With r2SCAN+D3(BJ), we obtain for monoclinic Pt₂PdTeSe₅ in Cm a density of states within about 0.4 eV of the Fermi level of 0.290 states/eV per atom and an energy of mixing from Pt2PdTe6 and Pt2PdSe6 in the P-31m structure of 7.253 meV/atom.
With TM, we obtain for Ta substituting for Nb (next to 4 Nb and 12 V) in Nb3V8Mo in P3m1 (1 in 9) a density of states within about 0.4 eV of the Fermi level of 0.881 states/eV per atom.
In the lab, CoFe (Pm-3m) shows an ordered moment of 2.9 μB (for Fe). With SCAN+rVV10, we obtain for CsCl-type CoFe a density of states within about 0.4 eV of the Fermi level of 0.470 states/eV per atom, a spin polarisation near the Fermi level of -46.44 % and a largest spin moment on one atom of 2.957 μB.
Calculations on monoclinic In₂Se in P2₁/m with PBEsol yield a density of states within about 0.4 eV of the Fermi level of 0.304 states/eV per atom, a shear modulus (Hill average) of 18.92 GPa, a Young's modulus (Hill average) of 48.82 GPa, a Poisson's ratio (Hill average) of 0.290, a longitudinal speed of sound in a polycrystal of 3.116 km/s and a transverse speed of sound in a polycrystal of 1.694 km/s.
With r2SCAN+SOC, we obtain for Pd_Rh in hexagonal WRh₃ in P6₃/mmc (on 1 of 18 sublattice sites) (remark: doubtful: the average over energy may be far from the value at the Fermi level itself, and can even change the other way) a density of states within about 0.4 eV of the Fermi level of 0.698 states/eV per atom.
Calculations on La4RhO7 in C2/m with PBEsol yield a density of states within about 0.4 eV of the Fermi level of 0.299 states/eV per atom.
Calculations on Ti_Al⁰ in orthorhombic ScTiCu₄Al₂ in Fddd (cell size N_atoms = 32) with r2SCAN yield a density of states within about 0.4 eV of the Fermi level of 0.458 states/eV per atom.
Calculations on I substituting for S (site 3 of 8) in NbSn3S8 in P3m1 (1 in 24) with HSE06+D3(BJ) yield a density of states within about 0.4 eV of the Fermi level of 0.228 states/eV per atom.